Task: estimate the r2SCAN on HSE06 geometries result for In replacing Si in 4H-SiC (4H polytype, charge 0, spin 1/2, on the hexagonal site of Si, about C1 symmetry, nucleus: C with 3 Si at 1.85 to 1.86 Å and 1 In at 2.18 Å, with the most spin) (remark: in a test radical the isotropic part was over 25% off the all-electron value).
Answer: ¹³C isotropic hyperfine parameter a<sub>iso</sub> 37.9 MHz and axial component b of the carbon-13 hyperfine tensor (A∥ = a + 2b) 25.2 MHz

Task: estimate the r2SCAN on HSE06 geometries result for a substitutional F dopant in cubic diamond (C) (charge -1, spin 1, about C3v symmetry, nucleus: C with 4 C at 1.46 to 1.55 Å, 1.46 Å from the atom with the most spin, mean of 3 alike) (remark: in a test radical the isotropic part was over 25% off the all-electron value).
Answer: ¹³C isotropic hyperfine parameter a<sub>iso</sub> -10.9 MHz and axial component b of the carbon-13 hyperfine tensor (A∥ = a + 2b) 0.61 MHz